Simulation summary

Within DFT-r2SCAN, the (11-24) TiAgLiF6 surface in #163 is found to have a γ_surf of 0.32 J/m2.
Within DFT-PBEsol, the (001) surface of TaPd in P4/nmm is found to have a γ_surf of 2.07 J/m2.
Within DFT-r2SCAN, the (110) surface of galena (PbS) in Fm-3m is found to have a γ_surf of 0.30 J/m2.
the (100) Ni7VSi16 surface in #225 was studied in DFT-r2SCAN, where its γ_surf equals 1.27 J/m2.